Computed values

formula  system  theory  remark  harmonic frequency [cm⁻¹]
hydroxylated α-cristobalite SiO2(101) (single silanols, 4.9 OH/nm²)  band of the Si-O stretch of OH bonded to Si (the lower in wavenumber of 2 such; one mode per cell) at the reacting site before the step O-Hf(C5H5)(NMe2)2* → O-HfH(C5H5)(NMe2)* + MeN=CH2 (earlier: HfCp(NMe2)3 binds at O-H and loses NMe2 as HNMe2), simulation cell of 1.6 nm²  PBEsol  such values missed their lab check in r2SCAN+rVV10  894